MoSi (molybdenum silicide) in P213 / r2SCAN meta-GGA / work of adhesion to sapphire(0001) by r2SCAN 0.93 J/m² / energy of the interface with sapphire(0001) by r2SCAN 3.24 J/m² / wetting ratio with sapphire(0001) by r2SCAN 0.20
cubic nickel monoaluminide (111) on top of rhombohedral chromium germanium telluride (0001) / r2SCAN+rVV10 with HSE06 band edges (remark: this method failed a lab check: a barrier's change between two metals on one substrate) / hole barrier 0.435 eV
Fm-3m TiN(100) on Pnnm FeSe2(101) / r2SCAN+rVV10 (remark: this method failed a lab check: work of separation) / work of separation 1.13 J/m²
P-3m1 PtSe2(0001) on P21/c LaVO4(001) / r2SCAN+rVV10 (remark: this method failed a lab check: work of separation) / work of separation 0.380 J/m²
tetragonal CoPt(001) on top of cubic aluminum antimonide (100) / r2SCAN+rVV10 with HSE06 band edges (remark: this method failed a lab check: a barrier's change between two metals on one substrate) / electron barrier 1.18 eV / hole barrier 0.372 eV
orthorhombic strontium carbonate (001) on top of rhombohedral Ba3Nb2O8(01-12), coincidence cell 2 / r2SCAN+rVV10 with HSE06 band edges / valence offset (film less substrate) 0.0520 eV / conduction offset (film less substrate) 0.264 eV
film of tetragonal diplatinum silicide (100) on tetragonal CZTSe(100) / r2SCAN+rVV10 / shortest distance across 2.32 Å / interface dipole 0.573 eV
film of hexagonal Ti2AlN(0001) on rhombohedral arsenic(0001) / r2SCAN+rVV10 / work of separation 2.37 J/m² / shortest distance across 2.43 Å / contact potential 0.538 eV